C2Cr4PZn in #187, (11-20) facet, d_slab = 5.7 Å by HISS (remark: doubtful) → work function Φ 4.6 eV